Relaxed structures from a DFT study of N on O's site near the interface of amorphous HfO2 on amorphous InGaZn4O7

They can include metastable forms and reference structures, such as a clean host or a free molecule. Learned potentials proposed many of the starting structures, and made any amorphous part.

A periodic cell (Ga22Hf80In22NO313Zn88, charge +4, net moment 1 μB), relaxed in HSE06:
526
Lattice="11 11 0 -11 11 0 0 0 26.5684" pbc="T T T"
O 4.333 8.605 0.084
Zn 10.176 11.426 0.142
O 2.882 6.468 0.634
O -0.105 7.065 0.57
O -0.157 18.115 0.584
O 9.597 9.635 0.702
O 3.048 17.343 0.708
In 1.442 2.478 0.802
In 1.45 13.535 0.826
O -1.374 9.489 0.932
O 6.683 8.926 0.952
Zn 0.07 10.811 1.033
Zn -3.731 7.145 1.138
O -4.596 9.127 1.073
Zn -3.641 18.098 1.131
Zn -4.737 12.977 1.225
O -4.779 5.522 1.299
O 1.827 9.986 1.304
O 1.346 4.437 1.397
Zn 2.795 8.362 1.399
O 1.233 15.485 1.444
O -4.847 16.554 1.392
O -8.968 9.663 1.51
O 5.157 10.988 1.523
Zn 5.795 12.838 1.45
Zn -7.954 8.062 1.69
In -3.06 10.444 1.666
In 7.836 10.487 1.653
O -0.28 1.677 1.815
Zn 4.384 6.072 1.944
O -0.156 12.584 2.026
Zn 3.281 11.049 2.093
Zn 4.451 16.661 2.059
Zn -0.853 19.083 2.138
Zn -0.888 7.893 2.204
O 7.721 12.462 2.314
Zn -7.973 11 2.404
O -3.158 12.377 2.383
O 2.602 12.853 2.442
Zn 5.453 9.124 2.539
O -8.427 12.816 2.451
O 5.25 14.373 2.52
O -5.506 14.02 2.642
Ga -1.759 2.386 2.715
O -2.14 4.149 2.705
Zn -4.1 4.345 2.726
O -2.135 15.105 2.702
O -2.664 7.307 2.787
Ga -1.687 13.361 2.823
Zn -4.128 15.364 2.766
O -2.54 18.292 2.785
O 4.128 7.808 2.861
O -6.63 7.543 2.969
Zn -5.326 8.836 2.984
Zn 1.458 5.181 3.138
Zn 1.427 16.093 3.218
O 3.47 5.381 3.569
O 0.087 6.508 3.621
O 7.005 9.92 3.598
Zn 0.89 1.909 3.655
O -3.958 9.976 3.663
Zn 0.977 12.795 3.7
In -7.253 14.208 3.678
O 3.389 16.314 3.69
O 0.133 17.447 3.706
In 3.685 14.133 3.798
O -0.744 9.175 3.945
O -6.896 10.432 3.884
O -0.677 20.152 3.876
O 3.943 10.586 3.973
In -2.013 5.748 4.129
In -1.944 16.716 4.112
O 1.721 3.54 4.346
O -1.001 1.846 4.417
Zn 5.746 11.214 4.389
Zn -5.187 11.344 4.433
Zn 8.215 8.673 4.462
O -1.037 12.868 4.543
O 1.682 14.458 4.466
O 2.246 19.309 4.531
O -3.942 4.89 4.633
Ga 3.584 6.999 4.625
O 2.172 8.342 4.585
O -3.907 15.868 4.648
Zn -2.692 8.826 4.683
Zn 10.175 10.913 4.672
Ga 0.397 7.93 4.767
Zn -0.803 10.946 4.782
Ga 3.582 17.881 4.753
Ga 0.441 18.918 4.753
O -9.61 11.293 5.021
O 5.045 13.064 5.017
O 1.271 11.293 5.109
O -6.042 13.07 5.064
Ga -8.193 9.974 5.152
Ga 2.733 10.014 5.166
Zn -4.651 14.359 5.525
Zn 6.39 14.358 5.522
O -2.717 7.192 5.693
O -5.928 7.385 5.716
O 5.06 7.38 5.658
O -2.703 18.181 5.671
O -0.955 4.955 5.823
Zn 1.051 4.682 5.85
Zn 1.032 15.673 5.917
O -0.96 15.956 5.869
Zn -1.408 3.051 6.062
Zn -4.475 6.132 6.136
O -2.106 10.354 6.116
O 8.921 10.383 6.052
Zn -1.435 14.07 6.128
Zn -4.468 17.146 6.096
O 2.415 6.077 6.201
O 2.423 17.072 6.269
O 6.017 10.841 6.366
O -4.973 10.858 6.381
Ga 1.233 1.328 6.594
O 0.092 7.9 6.57
O 0.128 18.919 6.557
Zn 5.369 8.964 6.732
Ga 1.189 12.369 6.655
O -3.232 13.4 6.732
O 7.807 13.392 6.678
Zn -5.626 8.978 6.79
Zn -6.306 12.313 6.824
Zn 4.691 12.305 6.77
O 0.502 2.979 6.854
O -7.645 9.529 6.859
O 3.305 9.481 6.87
Ga 7.711 11.487 6.897
O -5.64 15.503 6.902
O 5.347 15.485 6.902
Ga -3.294 11.499 6.962
O 0.472 14.01 6.961
In -1.53 6.551 7.33
In -1.524 17.558 7.326
Zn -0.781 20.556 7.338
Zn -0.734 9.553 7.405
O -8.133 12.127 7.407
O 2.862 12.114 7.372
Zn 3.704 5.294 7.486
Zn 2.005 7.671 7.532
Zn 3.712 16.268 7.559
Zn 1.965 18.624 7.609
O 0.129 0.301 7.652
O 0.059 11.349 7.7
O -3.386 5.53 7.981
O -3.356 16.519 7.985
O 6.363 8.33 8.33
O -4.654 8.343 8.378
In -4.425 14.674 8.449
Ga -8.313 10.471 8.47
Ga 2.679 10.458 8.453
O -5.748 13.028 8.54
O 5.244 13.021 8.503
In 6.563 14.672 8.453
Zn 0.654 3.874 8.673
O -0.322 5.549 8.715
O -1.606 8.384 8.743
O 7.719 11.254 8.707
O -0.299 16.58 8.742
O -1.58 19.39 8.72
O 3.475 6.905 8.825
O 1.41 9.131 8.78
O -3.284 11.261 8.764
Zn 0.646 14.884 8.761
O 1.473 20.111 8.816
O 2.616 4.155 8.885
O 2.619 15.151 8.921
O 3.476 17.894 8.874
Zn -7.68 13.364 9.229
Zn 3.328 13.355 9.224
Ga 0.258 0.921 9.398
Zn 4.66 8.343 9.434
Zn -6.369 8.353 9.496
Ga 0.26 11.922 9.453
In -4.254 6.463 9.625
O 4.213 10.242 9.562
O -6.797 10.255 9.601
Zn 5.785 11.504 9.557
In -4.226 17.46 9.61
Zn -5.248 11.54 9.654
O -0.291 2.591 9.781
In -3.291 9.345 9.804
In 7.738 9.344 9.772
O -8.947 11.782 9.821
O 2.069 11.773 9.804
O -0.253 13.589 9.89
O -5.64 15.918 10.024
O 5.349 15.906 10.03
In -0.081 8.934 10.281
O 10.127 10.878 10.344
In -0.048 19.947 10.283
In 3.309 5.521 10.439
Ga -0.711 5.911 10.447
O -0.856 10.87 10.404
Zn -2.732 12.376 10.437
Zn 8.274 12.366 10.406
O -3.628 14.141 10.414
O 7.368 14.131 10.401
In 3.3 16.506 10.486
Ga -0.697 16.922 10.48
O 6.105 8.008 10.826
O -2.559 6.121 10.867
O -4.934 7.99 10.87
O -2.546 17.123 10.883
O 0.534 7.128 11.029
O -4.066 10.987 11.109
O 6.935 10.987 11.057
O -6.928 13.108 11.059
O 4.054 13.112 11.059
O 0.553 18.136 11.05
Zn 5.572 14.348 11.374
Zn -5.427 14.375 11.377
O -2.066 8.863 11.485
In -7.677 11.009 11.546
In 3.389 11.009 11.499
O -2.04 19.872 11.467
Zn -2.568 4.277 11.638
Zn -2.552 15.275 11.643
Zn -0.212 2.637 11.742
O -0.567 4.563 11.708
O -0.553 15.562 11.743
O -9.405 9.834 11.932
O 1.653 9.829 11.896
Zn -0.203 13.622 11.852
O 3.735 6.957 12.003
O 2.312 4.652 12.086
Zn 2.079 7.965 12.093
O 2.301 15.589 12.11
O 3.708 17.927 12.075
Zn -1.63 10.626 12.236
Zn 9.435 10.636 12.208
Zn 2.059 18.986 12.164
O -1.914 12.621 12.291
O 9.098 12.622 12.266
Zn -8.245 13.716 12.407
Zn -2.711 7.382 12.537
Ga 5.185 7.988 12.51
O 4.736 9.766 12.543
Zn 2.755 13.657 12.481
Zn -2.695 18.405 12.538
Ga -5.837 7.973 12.576
O -6.29 9.761 12.572
Zn 6.38 10.812 12.912
O 1.031 1.865 12.979
Zn -4.641 10.805 12.956
Zn 0.543 5.508 13.068
O 1.002 12.804 13.148
Zn 0.567 16.485 13.094
O 5.153 15.033 13.167
O -5.854 15.052 13.171
O -4.469 7.057 13.437
O 6.52 7.068 13.415
O -7.28 11.963 13.482
O 3.753 11.962 13.454
O -2.82 4.128 13.564
Zn 3.483 5.14 13.646
Zn 1.047 10.814 13.555
O -2.81 15.125 13.57
Zn 3.502 16.134 13.616
O 1.394 7.218 13.727
Zn -9.961 10.908 13.699
O -4.476 12.647 13.771
O 6.553 12.635 13.756
Ga -2.75 13.293 13.847
Ga 8.278 13.295 13.83
O 1.381 18.172 13.775
O -1.442 6.678 13.863
O -0.79 10.017 13.867
O -1.452 17.689 13.882
O -0.8 21.015 13.865
Zn -4.515 5.105 14.011
Zn -4.503 16.116 13.974
Zn -0.282 8.157 14.325
O -3.831 9.632 14.312
O 7.162 9.618 14.268
Zn -0.266 19.163 14.322
O 2.965 3.249 14.401
O 2.983 14.206 14.454
O -0.058 4.316 14.637
Zn -6.925 10.308 14.634
Zn 4.049 10.328 14.628
O -6.486 8.278 14.747
O 4.467 8.317 14.727
Hf -6.192 13.265 14.692
Hf 4.842 13.272 14.687
O -0.04 15.326 14.69
O -8.833 9.792 14.919
Hf 1.142 2.74 14.974
O 2.084 9.969 15.005
Hf 1.144 13.777 15.088
O -1.742 12.527 15.166
O 9.289 12.551 15.166
Hf -1.718 5.292 15.348
Hf 2.54 7.802 15.385
Hf -2.243 10.366 15.394
Hf 8.729 10.371 15.352
Hf -1.724 16.303 15.36
O 3.142 16.837 15.397
Hf 2.563 18.778 15.413
O 3.079 5.855 15.453
Hf -4.49 7.89 15.527
Hf 6.497 7.891 15.495
O -3.727 5.943 15.635
O -10.049 11.931 15.648
O -3.734 16.935 15.61
O -6.197 11.726 16.039
O 4.766 11.743 16.036
O -5.897 14.822 16.034
O 5.189 14.828 16.015
O 0.622 7.91 16.122
O -2.523 8.379 16.118
O -2.545 19.377 16.089
O -2.787 3.8 16.244
O -2.79 14.8 16.245
O 0.626 18.982 16.157
O 0.776 12.261 16.252
O 7.523 11.494 16.539
O -0.715 10.016 16.616
O -3.414 11.452 16.639
O -0.777 21.035 16.609
O 1.841 3.379 16.799
Hf -9.722 10.313 16.877
O 1.929 14.494 16.851
O -5.666 6.543 17.035
O 5.367 6.571 16.997
O 5.874 9.121 16.995
Hf 1.317 10.354 16.988
Hf 3.39 4.713 17.124
O -1.205 6.048 17.142
O -5.119 9.091 17.05
Hf 3.489 15.755 17.086
O -8.124 8.779 17.214
O 2.891 8.778 17.178
Hf -2.207 13.1 17.219
Hf 8.732 13.086 17.203
O -1.197 17.055 17.159
Hf -4.379 4.73 17.382
Hf -0.906 8.056 17.439
Hf -4.399 15.73 17.358
Hf -0.947 19.076 17.434
Hf -5.138 11.074 17.692
Hf 5.843 11.079 17.662
O -0.763 3.545 18.079
O -9.075 11.714 18.108
O -0.735 14.503 18.075
Hf -6.542 7.942 18.205
Hf 4.479 7.942 18.158
O -0.867 1.056 18.293
O 2.101 11.622 18.295
O -3.714 13.854 18.334
O 7.242 13.862 18.316
O 2.992 6.255 18.406
O -0.882 12.006 18.374
Hf 0.981 13.25 18.376
O 2.982 17.239 18.358
Hf 0.903 2.345 18.46
O -6.108 15.288 18.482
O 4.91 15.257 18.51
O 0.394 9.319 18.631
O 0.27 20.416 18.65
O -3.313 5.871 18.784
O -3.331 16.826 18.78
O -2.281 19.664 18.91
O -2.215 8.647 18.959
O -6.285 9.892 18.986
O 4.728 9.877 18.966
O 7.493 11.27 18.996
O -3.563 11.234 19.107
O 2.305 3.809 19.207
Hf -1.42 5.137 19.198
O -5.877 12.493 19.226
O 5.108 12.485 19.228
Hf -1.451 16.076 19.197
O 2.303 14.753 19.285
O 0.26 6.75 19.358
O 0.351 17.879 19.399
Hf -1.69 10.613 19.615
Hf 9.36 10.599 19.559
O 5.578 7.408 19.841
O -5.415 7.396 19.864
Hf -6.799 14.237 20.05
Hf 1.828 5.639 20.123
Hf 4.157 14.204 20.071
Hf 1.862 16.65 20.083
Hf -3.367 7.607 20.24
Hf -3.808 12.988 20.322
Hf 7.169 12.959 20.268
Hf -3.36 18.632 20.25
Hf 1.071 19.731 20.343
O -2.41 3.635 20.387
Hf 1.044 8.743 20.401
O -2.351 14.627 20.425
O 0.531 2.042 20.473
O 0.646 12.935 20.461
O -8.614 10.312 20.587
Hf -6.653 10.974 20.574
Hf 4.345 10.951 20.564
O 2.401 10.228 20.699
O -0.05 15.658 20.73
O 2.762 18.547 20.66
O -0.123 4.638 20.81
O 2.662 7.495 20.792
O -2.048 12.131 20.903
O 8.95 12.102 20.857
O -1.982 17.416 20.926
O -2.05 6.372 20.976
O -0.154 10.288 21.062
O -7.712 12.697 21.059
O -5.109 14.429 21.117
O 5.881 14.378 21.13
O -0.09 21.346 21.062
O 3.338 12.636 21.201
O 3.547 15.954 21.249
O 3.5 4.862 21.273
O -2.665 9.513 21.335
O 8.359 9.499 21.285
O 6.158 11.496 21.425
O -4.87 11.535 21.483
Hf -0.902 13.707 21.501
Hf -1.099 2.745 21.566
Hf -6.348 7.369 21.709
Hf 4.675 7.382 21.698
Hf -9.473 11.823 21.69
Hf 1.571 11.713 21.844
O -6.243 9.411 21.872
O 4.736 9.428 21.896
O -4.276 7.914 22.138
O -0.043 7.881 22.059
O 6.717 7.94 22.123
O 0.047 19.067 22.112
O 1.369 5.784 22.396
O 1.37 16.908 22.382
Hf -0.808 5.877 22.487
Hf -0.809 16.825 22.468
Hf -4.311 9.976 22.595
O -5.263 5.864 22.718
O 5.688 5.889 22.687
Hf 6.643 9.986 22.656
O 7.888 13.536 22.736
O -3.275 13.464 22.758
Hf -1.116 20.879 22.846
O 1.73 2.87 22.926
Hf -1.058 9.832 22.906
O -0.194 12.123 22.942
O 1.647 14.129 22.893
O -0.107 1.011 23.011
O -9.039 9.697 23.038
Hf 6.487 15.025 22.96
Hf -4.5 15.081 22.984
Hf 2.829 4.452 23.15
O 1.407 9.68 23.093
Hf 2.858 15.557 23.138
O -0.761 14.892 23.176
O -0.698 3.81 23.288
O 3.57 7.373 23.412
Hf 1.553 7.636 23.438
O -2.771 16.468 23.414
O -2.697 5.459 23.499
O -8.123 11.576 23.537
O 3.526 18.354 23.453
O 8.276 10.886 23.562
O 4.594 14.453 23.636
Hf 1.445 18.639 23.575
O -2.729 10.814 23.652
O -6.405 14.458 23.68
O -2.092 8.178 23.755
O 2.345 11.901 23.804
O -2.204 19.285 23.783
N -8.307 10.323 23.93
Hf -3.873 7.062 24.066
Hf -3.907 18.084 24.092
O 5.741 11.631 24.261
O -4.83 8.932 24.449
O -5.309 11.631 24.381
Hf 0.433 2.378 24.5
O -0.039 6.658 24.512
O 6.088 8.919 24.472
Hf 0.476 13.422 24.499
O -0.153 17.614 24.474
Hf -3.257 12.526 24.58
O -0.081 20.491 24.612
Hf 7.668 12.454 24.663
O 2.459 5.578 24.831
Zn -1.885 4.18 24.922
O -0.323 9.733 24.883
Hf 4.025 12.841 24.859
Zn -1.881 15.159 24.908
O 2.434 16.594 24.857
Hf -6.853 12.935 25.006
O 7.249 14.534 25.015
O -3.831 14.595 25.007
Hf 1.791 10.385 25.077
O -1.502 13.083 25.15
O -1.431 1.741 25.348
O -5.376 6.14 25.297
O 5.588 6.17 25.281
O 2.037 8.335 25.291
O 2.312 2.793 25.45
Hf 3.86 7.126 25.463
O 2.362 13.887 25.538
Hf 3.867 18.013 25.474
O 1.885 19.058 25.519
Hf -1.194 19.1 25.62
Hf -1.144 8.077 25.654
O -0.027 15.114 25.718
O -0.084 4.018 25.771
O 3.657 11.004 25.767
Hf -5.41 10.133 25.926
O -2.847 17.98 25.904
O -2.912 7.197 25.962
Hf -8.836 10.007 26.092
Hf 5.542 10.144 26.058
O -9.992 11.718 26.071
O 0.783 11.906 26.058
O -7.176 11.271 26.292
O 7.275 11.331 26.331
Zn 5.948 15.378 26.269
Zn -5.03 15.534 26.272
Hf 1.053 5.629 26.359
O -6.922 8.803 26.381
O 5.094 13.607 26.355
Hf 1.031 16.681 26.401
O -3.958 11.521 26.549
O -5.924 13.805 26.47
